DFT results

Q: What does r2SCAN give for Pa₂CuC₂ (I4/mmm)?
A: The formation energy per atom is -0.39 eV per atom.